Calculated properties

Crystal & Theory & Remark & Result \\
\hline
Fm-3m K2O(110) on Fm-3m Na2S(110), fit 3 & r²SCAN+rVV10 & - & W_sep 0.888 J/m2; shortest interatomic distance across the interface 2.54 Å; interface dipole -2.07 eV \\
terbium(0001) with a Ti₂GaC(0001) overlayer & r²SCAN+rVV10 & - & W_sep 3.21 J/m2; shortest interatomic distance across the interface 2.84 Å; Φ(Ti₂GaC) − Φ(Tb) 1.36 eV \\
potassium azide (101) with a titanium dioxide (100) [P4₂/mnm] overlayer & r²SCAN+rVV10 & - & W_sep 0.607 J/m2; shortest interatomic distance across the interface 2.11 Å; interface dipole 1.10 eV \\
I-42d CuBSe2(101) on Pm-3m SrTiO3(100) & r²SCAN+rVV10 & - & W_sep 0.671 J/m2; shortest interatomic distance across the interface 1.92 Å; interface dipole 0.521 eV \\
AgScSe₂(101̄0) with an ε-GaSe(0001) overlayer & r²SCAN+rVV10 & - & W_sep 0.245 J/m2; shortest interatomic distance across the interface 3.62 Å; interface dipole -0.185 eV \\
aluminum(100) with a Cu₃Sn(001) overlayer & r²SCAN+rVV10 & - & W_sep 1.86 J/m2; shortest interatomic distance across the interface 2.53 Å; Φ(Cu₃Sn) − Φ(Al) 0.254 eV \\
I4/m Hf5Te4(110) on I4/m CsAgO(110) & r²SCAN+rVV10 & this method failed a lab check: work of separation & W_sep 0.875 J/m2 \\
rhombohedral germanium telluride (112̄0) with a LaMg(110) overlayer & r²SCAN+rVV10 & this method failed a lab check: work of separation & W_sep 2.70 J/m2 \\
P21/c Mg3P2O8(011) on P42/nmc HfO2(100) & r²SCAN+rVV10 & - & W_sep 1.14 J/m2; shortest interatomic distance across the interface 1.96 Å; interface dipole 1.54 eV \\
lithium iodide (110) with a tetragonal hafnium oxide (100) overlayer & r²SCAN+rVV10 & - & W_sep 0.987 J/m2; shortest interatomic distance across the interface 1.82 Å; interface dipole -0.702 eV \\
gallium arsenide (110) with a RbLaS₂(101̄1) overlayer & r²SCAN+rVV10 & - & W_sep 0.435 J/m2; shortest interatomic distance across the interface 2.26 Å; interface dipole -1.79 eV \\
tristrontium silicate (101) with a Ta₂Se(001) overlayer & r²SCAN+rVV10 & this method failed a lab check: work of separation & W_sep 0.524 J/m2 \\
ScPd₃(111) with a SrPd₂(111) overlayer & r²SCAN+rVV10 & - & W_sep 2.51 J/m2; shortest interatomic distance across the interface 2.71 Å; Φ(SrPd₂) − Φ(ScPd₃) -1.66 eV \\
gallium arsenide (110) with a BiGaO₃(001) overlayer & r²SCAN+rVV10 & - & W_sep 1.03 J/m2; shortest interatomic distance across the interface 1.91 Å; interface dipole -0.312 eV \\
Cmcm InVO4(011) on Pm-3m SrTiO3(100) & r²SCAN+rVV10 & - & W_sep 1.25 J/m2; shortest interatomic distance across the interface 1.97 Å; interface dipole 0.663 eV \\
I41/amd Sn(110) on I41/a SrZnF4(101) & r²SCAN+rVV10 & this method failed a lab check: work of separation & W_sep 0.502 J/m2 \\
Ia-3d Y3Al5O12(110) on I4/mmm Sr2TiO4(110) & r²SCAN+rVV10 & - & W_sep 1.75 J/m2; shortest interatomic distance across the interface 1.78 Å; interface dipole 0.186 eV \\
aluminum arsenide (110) with a silicon ditelluride (0001) overlayer & r²SCAN+rVV10 & this method failed a lab check: work of separation & W_sep 0.334 J/m2 \\
SiGe(110) with a Pd₇Se₂(001) overlayer & r²SCAN+rVV10 & this method failed a lab check: work of separation & W_sep 2.67 J/m2 \\
I4/mmm Sr2TiO4(001) on P4/nmm LaOF(001) & r²SCAN+rVV10 & - & W_sep 1.46 J/m2; shortest interatomic distance across the interface 2.26 Å; interface dipole -3.28 eV \\
ruthenium monosilicide (110) with a zinc selenide (110) overlayer & r²SCAN+rVV10 & - & W_sep 1.31 J/m2; shortest interatomic distance across the interface 2.32 Å; interface dipole -0.371 eV \\
Fm-3m SnTe(110) on P63/mmc WSe2(0001), fit 2 & r²SCAN+rVV10 & - & W_sep 0.310 J/m2; shortest interatomic distance across the interface 3.62 Å; interface dipole 0.00211 eV \\
lithium iodide (100) with an yttrium nitride (100) overlayer & r²SCAN+rVV10 & - & W_sep 0.407 J/m2; shortest interatomic distance across the interface 1.98 Å; interface dipole -0.195 eV \\
magnesium fluoride (100) with a zinc selenide (100) overlayer & r²SCAN+rVV10 & - & W_sep 0.211 J/m2; shortest interatomic distance across the interface 2.32 Å; interface dipole 0.126 eV \\